Simulation summary

[hybrid DFT (HSE06)] LiVSe₂ (R3m, no. 160), (0001) in-plane biaxial strain of +0.75%: mean electron mass = 0.61 m_e